| Formula | Symmetry | Method | Sn 5p partial density of states at the Fermi level per eV per Sn atom |
|---|---|---|---|
| Y3RuIr2In2Sn | Amm2 | DFT (r2SCAN) | 0.50 |